SrMg$_2$N$_2$ in P-3m1; DFT-r2SCAN; mean lattice thermal conductivity at 300 K: 11.81 W/(m K); lattice thermal conductivity across the c axis at 300 K: 13.28 W/(m K); lattice thermal conductivity along the c axis at 300 K: 8.863 W/(m K); mean lattice thermal conductivity at 300 K with a single isotope of each element: 12.01 W/(m K)
ScAlCO in P6$_3$mc, +0.8% strain applied along the [1-100] axis; PET-MAD-S 1.6 (machine-learned potential); mean lattice thermal conductivity at 300 K: 23.18 W/(m K); lattice thermal conductivity across the c axis at 300 K: 24.47 W/(m K); lattice thermal conductivity along the c axis at 300 K: 20.60 W/(m K); mean lattice thermal conductivity at 300 K with a single isotope of each element: 23.20 W/(m K)
Mg4ZnO5 in I4/mmm, at 6 GPa; PET-OMat-S (machine-learned potential); mean lattice thermal conductivity at 300 K: 20.65 W/(m K); lattice thermal conductivity across the c axis at 300 K: 23.50 W/(m K); mean lattice thermal conductivity at 300 K with a single isotope of each element: 21.68 W/(m K)
PbGe4 in R3m; DFT-r2SCAN (remark: doubtful; metallic, and in good metals electrons carry most of the heat; the lattice part leaves out scattering by electrons, so may be too high); mean lattice thermal conductivity at 300 K: 9.415 W/(m K); lattice thermal conductivity along the c axis at 300 K: 4.026 W/(m K); mean lattice thermal conductivity at 300 K with a single isotope of each element: 10.04 W/(m K)